DFT results

Formula & Space group & System & Functional & Remark & Result \\
\hline
elementary step Co(CO)3(NO)* ⟶ Co(CO)3* + NO* on CoSi2(111) (Si termination) precovered with 2.7 N(CH3)2/nm² & - & lateral cell area: 1.12 nm² & rev-vdW-DF2 & this method missed its lab check on clean surfaces' barriers; any barrier to entering the layer is left out; DFT didn't follow the whole path & saddle-point energy with respect to the gaseous reactant -0.33 eV \\
reactant complex (RC) for the insertion reaction TaBr5 + GeH2 → Ta(GeH2Br)Br4 in the gas phase & - & spin multiplicity 1 & PW6B95-D3(BJ)//ωB97X-D3(BJ) & not checked against measurements & relative enthalpy ΔH at 298 K (isolated reactants taken as zero) -127.4 kJ mol⁻¹ \\
Si3H8* dissociation into SiH3SiH2SiH2* and H* on Si-terminated TaSi2(10-12) with 15.7 preadsorbed F atoms per nm² & - & lateral cell area: 1.53 nm² & harmonic transition-state theory on rev-vdW-DF2 & this method missed its lab check on clean surfaces' barriers; the surface itself rearranges; the layer rearranges into a lower form than its reference; an adsorbed state may be short-lived; it may split as it lands; the layer has a lower arrangement that the search missed; counts from the reactant's rearranged layer; the search may have missed a lower arrangement of the layer; may include a further rebuilding of the surface & log10 of the forward rate constant in s⁻¹ at 200 °C 3.5; log10 of the forward rate constant in s⁻¹ at 300 °C 5.0; log10 of the forward rate constant in s⁻¹ at 400 °C 6.1 \\
silicon & - & substitutional Au impurity adjacent to a substitutional In impurity (Au_Si–In_Si), charge +1, spin 1/2, about Cs symmetry, nucleus: Si with 3 Si at 2.33 to 2.37 Å and 1 Au at 2.43 Å, 4.15 Å from the atom with the most spin, mean of 2 alike & PBEsol on HSE06 geometries & rough, as it's sensitive to the k-mesh; the isotropic part lacks core polarization & ²⁹Si Fermi contact term -11.8 MHz; axial spin-dipolar term b of the ²⁹Si A-tensor (A∥ = a_iso + 2b) -6.15 MHz \\
aluminum nitride & - & substitutional C impurity at the N site adjacent to a substitutional Li impurity at the Al site (C_N–Li_Al), charge -2, spin 1/2, about C3v symmetry, nucleus: Al with 1 C at 1.89 Å and 3 N at 1.89 to 1.94 Å, 1.89 Å from the atom with the most spin, mean of 3 alike & DD-PBE0 on HSE06 geometries & - & ²⁷Al quadrupolar coupling constant -10.2 MHz; ∫(ρ↑ − ρ↓) dV over the atom's Voronoi cell 0.013 electrons \\
m-HfO2(001) between two Ti3AlC(001) contacts & - & added Al atom (bonded to 1 O at 1.82 Å, 1 C at 2.07 Å and 2 Al at 2.74 to 2.78 Å; in the electrode's outer plane) at Al on Ti's site (in the electrode's outer plane) in a stack & PBEsol ΔSCF on r²SCAN geometries & atoms' shifts narrowly missed their lab check; one small model of the interface; the stack's own moments are left out & Al 2p CEBE (zero at EF, scale calibrated to one measured line) 73.50 eV \\
fluorinated wurtzite ZnO(10-10) at an F density of 11.9 per square nanometre & - & etch step *ZnF2 + HCl(g) → *ZnF2-Cl + H (on 1 O), where Cl is shared with Zn (HCl splitting its H-Cl bond), 1.34 nm² slab model & HSE06-D3(BJ)//r²SCAN+rVV10 & the surface is metastable, as it has a lower form & calculated thin-slab bandgap (before the etch step, surface states included) 3.03 eV; highest occupied level of the slab relative to the vacuum level before reaction -8.91 eV; vacuum-aligned LUMO level of the starting slab -5.89 eV; calculated band gap of the thin slab with adsorbed products, including surface states 2.97 eV \\
Ga-on-As substitution close to the Al2O3/In0.5Ga0.5As(001) interface, In0.5Ga0.5As cation-terminated & - & site bound to 2 Ga and 2 In in In0.5Ga0.5As, 0.7 Å from interface 2, where its lower cation-terminated (001) face meets Al2O3 & hybrid DFT (HSE06) & one site in one model; its depth differs with its charge & integrated spin density in charge state -2 0.00 Bohr magnetons; shortest bond length of the Ga atom, to Ga, charge state -2 2.417 Å; intrinsic atomic orbital (IAO) partial charge of Ga in charge state -2 -0.47 e \\
RuSi & Pm-3m & in uniaxial strain normal to (100), lateral lattice held & DFT (r2SCAN) & run without spin, though a magnetic state lies lower at the highest stress; past the first instability in r2SCAN & σ_true (tension, ε = 48%) 47.7 GPa; σ_true (tension, ε = 51%) 47.0 GPa \\
C dangling bond (backed by three Si, a C adatom over a second-layer C) with added F near the interface of SiO2 on the polar faces of 4H-SiC (model 2) & - & 0.4 Å into the a-SiO2 from interface 1, (0001) Si face of 4H-SiC in contact with SiO2 & hybrid DFT (HSE06) & one site in one model; the site was built around H, so may be tight; a lower structure may be missing; not checked against measurements & energy change on passivation with the atomic chemical potential set by F2 molecules and the Fermi level at the center of the 4H-SiC bandgap (negative if energy is released) -3.04 eV; HF-based passivation reaction energy with 1/2 H2 by-product (negative if exothermic), Fermi energy at mid-gap of 4H-SiC -0.14 eV \\
In-Ga-O in the amorphous phase (In:Ga at. ratio 1:1) & - & In atom (bonded to 5 O; 3.74 Å from the defect) at an O vacancy (charge +2; the missing O was bonded to 1 In and 2 Ga; nearest metals Ga at 1.7 Å, Ga at 1.8 Å, In at 2.1 Å, Ga at 2.9 Å and Ga at 3.2 Å) & HSE06 on r²SCAN geometries & such values missed their lab check, which had only other elements; a learned potential made the glass; includes a lasting rearrangement of the glass; the sign means little, as η is near 1 & nuclear quadrupole interaction constant C_Q(¹¹⁵In) -257 MHz \\
bare Co(0001) surface & - & ordered monolayer of the carboxylic acid C11H5F17O2 (R-COOH → RCOO* + ½ H2, R = 1H,1H,2H,2H-perfluorodecyl) & BEEF-vdW on rev-vdW-DF2 geometries & this kind of calculation missed its lab check & SAM packing density with the lowest energy per adsorbate (2.72 vs 3.17 vs 3.81) 3.17 molecules/nm² \\
gallium(III) nitride & - & substitutional Mn impurity at the Ga site adjacent to a missing N atom (Mn_Ga–v_N), total magnetization (μB): 4 for q = +1, 5 for q = 0, metastable minimum for q = +1 & HISS + one-dimensional multiphonon theory with HSE06 coupling & the carrier changes its orbital on the way; from an extrapolated curve; such values missed their lab check badly, and real capture can be far faster & direct multiphonon-emission cross section for valence-band hole capture at 300 K, q = 0 4.8e-17 cm² \\
In-Zn-O in the amorphous phase (In:Zn at. ratio 2:1) & - & O atom (bonded to 2 In and 1 Zn; to 3 In and 1 Zn without the defect; 3.01 Å from the defect) at an O vacancy (charge 0; the missing O was bonded to 3 In; nearest metals In at 1.3 Å, In at 1.7 Å, In at 3.4 Å, Zn at 3.5 Å and In at 3.5 Å) & LAK on r²SCAN geometries & such values missed their lab check; a learned potential made the glass; the structure isn't a minimum in HSE06; it may ionize in a larger cell; includes a lasting rearrangement of the glass & oxygen-17 quadrupolar coupling C_Q 2.33 MHz \\
In-Ga-O in the amorphous phase (In:Ga at. ratio 1:5) & - & O atom (bonded to 3 Ga; 3.03 Å from the defect) at an O vacancy holding one H (charge +1; as H on metal; the missing O was bonded to 4 Ga; nearest metals Ga at 1.9 Å, Ga at 2.2 Å, Ga at 2.3 Å, Ga at 2.5 Å and Ga at 3.3 Å) & DFT (r2SCAN) & not checked against measurements; a learned potential made the glass; without the cell's charged background, about 0.2 eV higher per unit of positive charge; with the core hole its sign may differ & initial-state chemical shift of the O 1s binding energy from its mean in the defect-free film -0.32 eV; O 1s BE shift (initial state only, same atom, defective minus pristine) 0.17 eV \\
HCl-mediated Si–N bond cleavage in the Si(NH2)3-N(SiH3)2 cluster model of SiN_x in water & - & 3 more waters included explicitly, 1 mol dm⁻³ etchant with its components already associated, proceeds directly with no adduct & ωB97M-V/SMD//B3LYP-D4 & this method missed its lab check; the change with temperature is unreliable; another of the molecules may react from a side branch more easily; ωB97M-V's Si-N barriers are far below those from measured etch rates & Gibbs energy of activation at 80 °C taken as the largest increase from the reactants or any preceding minimum 82.5 kJ mol⁻¹; decadic logarithm of the Eyring–Polanyi rate per bond in s⁻¹ at 80 °C with the pre-formed etchant complex at 1 mol dm⁻³ 0.7 \\